the gas-phase reaction PbCl4 → PbCl3 + Cl was studied in r²SCAN-D4//PBE0-D3(BJ), where its BDE_298 equals 238.6 kJ mol⁻¹.
C_i in 4H-silicon carbide (4H polytype, charge -1, spin 1/2, about Cs symmetry, nucleus: Si with 4 C at 1.78 to 1.90 Å, 2.53 Å from the atom with the most spin, mean of 2 alike) was studied in DFT-HSE06 (remark: the isotropic part lacks core polarization), where its Fermi-contact hyperfine coupling a for silicon-29 equals -105 MHz and its axial component b of the ²⁹Si hyperfine tensor (A∥ = a + 2b) equals -7.39 MHz.
Se_N in β-silicon nitride (N site with Si coordination number 3 and average bond distance 1.74 Å, supercell moment 0 μB for charge -1, 1 μB for charge -2, metastable atomic arrangement for charge -1) was studied in HISS (remark: it has rearranged away from the named sites; one charge is never the lowest (negative U); such values missed their lab check), where its luminescence band width at 0 K for capture of a hole by the defect with charge -2 equals 0.49 eV.
the reaction Mo((CH3)3CN)2(N(CH3)2)2* → Mo(CH3C(CH2)(CH3)N)((CH3)3CN)(N(CH3)2)2* + H* on Mo(110) precovered with 24.0 B per nm² (slab cell with a surface area of 1.75 nm²) was studied in rev-vdW-DF2 (remark: the search may have missed a lower arrangement of the layer), where its C–H distance in the transition state, breaking bond equals 1.42 Å, its imaginary frequency of the transition state (magnitude, rigid slab) equals 1121 cm⁻¹, its net Bader charge of the adsorbate at the transition state equals -0.42 e and its zero-point energy correction to the forward activation energy equals -0.14 eV.
a single W adatom on W(110) with Ru in a quarter of its top layer was studied in r²SCAN+rVV10 (remark: the added element's arrangement is assumed), where its nearest-neighbor W distance at the saddle point of the minimum-barrier hop equals 2.36 Å, its height h at the TS of the most favorable hop, above the top atom of the clean surface equals 1.84 Å, its Bader charge at the transition state of the lowest-barrier hop equals -0.11 e and its adatom spin moment magnitude (Hirshfeld) at the lowest-barrier hopping saddle point equals 0.00 μB.
Within r²SCAN ΔSCF on r²SCAN+rVV10 geometries, a C atom (in C3H6O; bonded to O and 2 C, and to O of the surface) of reacted acetone (inserted into a surface Si-O bond) on amorphous SiO2 with 4.1 OH groups/nm² (areal coverage of 0.69 per square nanometer) (remark: not checked against measurements; one small patch, and a learned potential made the glass; the surface is metastable, as it has a lower form; other products may be lower) is found to have a core-level C 1s binding-energy shift (relative to C bonded to O and 2 C in gaseous acetone) of 0.68 eV, an initial-state part of the C 1s shift (relative to C bonded to O and 2 C in gaseous acetone) of 2.04 eV and a final-state (screening) part of the C 1s shift (relative to C bonded to O and 2 C in gaseous acetone) of -1.36 eV.
Within DFT-HSE06, Ti_Mg in cubic ordered Mg0.125Zn0.875Se in F-43m (ordered phase of the alloy) is found to have a nearest-neighbour distance d_NN of Ti (neighbour: Se), charge +2 of 2.40 Å, a displacement of Ti from the lattice site in charge state +2 of 0.02 Å, a nearest-neighbour distance d_NN of Ti (neighbour: Se), charge +1 of 2.48 Å and a displacement of Ti from the lattice site in charge state +1 of 0.02 Å.
the fragmentation of surface-bound SiF2N(CH3)2 into surface-bound N(CH3)2 and SiF2 on the silicon-terminated (10-11) face of MoSi2 in its hexagonal form was studied in harmonic transition-state theory on r²SCAN+rVV10//rev-vdW-DF2 (remark: the same calculation in rev-vdW-DF2 missed its lab check on barriers), where its decadic logarithm of the forward rate coefficient in s⁻¹ at 200 °C equals 4.6, its decadic logarithm of the forward rate coefficient in s⁻¹ at 300 °C equals 6.1, its decadic logarithm of the forward rate coefficient in s⁻¹ at 400 °C equals 7.2 and its common logarithm of the rate constant of the back reaction in s⁻¹ per site, at 300 °C and unit coverages equals 5.8.